DFT results

Compound & Space group & Method & Bulk elastic modulus [GPa] \\
\hline
CuAu-ordered InGaP2 & P-4m2 & r2SCAN & 77 \\